crystal; space group; case; theory; result
V4CoNi3Cu4; P2/m; -; DFT (r2SCAN); magnetic moment per atom 0.00 μB/atom
MgAuGa2; P-3m1; -; DFT (r2SCAN); ΔE_f -0.19 eV/atom
LuHf2ON3; Cmcm; (023) surface; DFT (r2SCAN); specific surface energy 1.71 J/m²
rhombohedral CaMgBiI; R-3m, rhombohedral; -; r²SCAN+rVV10; magnetic moment per atom 0.00 μB/atom
orthorhombic WMo; Cmme, orthorhombic; -; DFT (PBEsol); calculated bandgap 0.00 eV
Rb7Al6Si6; I4mm; -; r²SCAN+rVV10; "mass per unit volume 2.47 g/cc; signed distance to the hull of all other phases (positive above) 61 meV atom⁻¹; atomisation energy per atom 3.07 eV/atom; DOS at E_F 0.32 per eV per atom"
rhombohedral NaSr2Zr4Zn12; R3m, rhombohedral; -; r²SCAN+rVV10; magnetic moment per atom 0.00 μB/atom
K2MgSiS4; I-42m; -; a learned potential, on slabs that it relaxed and DFT didn't; "area-weighted surface energy of the Wulff shape (MLIP-relaxed slabs, no DFT relaxation) 0.40 J/m²; area fraction of the dominant facet family in the Wulff shape (MLIP-relaxed slabs, no DFT relaxation) 54 %; equilibrium morphology flatness from MLFF-optimised slabs without DFT re-optimisation 1; equilibrium morphology elongation (slabs optimised with an ML potential, not with DFT) 2.34; equilibrium morphology sphericity (slabs optimised by ML potential, not by DFT) 0.85"